Simulation summary

* LaRuSbO6 (space group P312): r2SCAN VB1–VB2 splitting in the spin channel of the VBM 0.58 eV
* NiRh5Pt6 (space group Immm): r2SCAN quadrupole asymmetry parameter for nickel 0.45